{"compound": "a free-standing (-111) film of 6 cation layers cut from monoclinic (P21/c) ZrO2", "system": "with 2 H2O taken up on each face, doped with 1 Al for Zr and 1 interstitial H per 44 Å² cell, dopants in the outermost cation layer", "method": "r2SCAN+rVV10", "remark": "not checked against measurements", "site-averaged aluminum effective coordination number": 5.8, "average bond length around aluminum [Å]": 1.923, "⟨q_Bader⟩ of Al [e]": 2.52, "shortest interatomic distance between Al and H [Å]": 4.01, "avg. bond-vector change (far from dopants) [Å]": 0.02}